transition-state theory on RPBE//r2SCAN+rVV10 gives the etch step (*O)Si(CH3)3 + HF(g) + H2O(g) → *OH + H2O(g) + SiF(CH3)3(g) (HF breaking the last Si-O back bond, with H2O as the proton's relay) on α-cristobalite SiO2(101) at a single-silanol coverage of 4.9 groups/nm² (computational cell spanning 1.63 nm² in the surface plane) (remark: r2SCAN+rVV10 missed its lab check on barriers) a log10 of the rate constant of crossing the barrier in s⁻¹ (from the adsorbed state, 25 °C) of -15.6, a log10 of the rate constant of crossing the barrier in s⁻¹ (from the adsorbed state, 250 °C) of -3.8 and a log10 of the rate constant of crossing the barrier in s⁻¹ (from the adsorbed state, 600 °C) of 2.4.
transition-state theory on HSE06-D3(BJ)//r2SCAN+rVV10 gives the etch step (*Si)(*SiH)Si(OH)2 + H2O(g) + H2O(g) → (*Si)Si(OH)3 + *SiH2 + H2O(g) (H2O breaking the Si-Si chain bond, with a second H2O as the proton's relay; once the site has reacted with 1 H2O) on hydrogen-terminated silicon (110) with one Si-H bond per top-layer atom (computational cell spanning 1.25 nm² in the surface plane) (remark: r2SCAN+rVV10 missed its lab check on barriers) a log10 of the rate constant of crossing the barrier in s⁻¹ (from the adsorbed state, 25 °C) of -19.9, a log10 of the rate constant of crossing the barrier in s⁻¹ (from the adsorbed state, 250 °C) of -6.7 and a log10 of the rate constant of crossing the barrier in s⁻¹ (from the adsorbed state, 600 °C) of 0.4.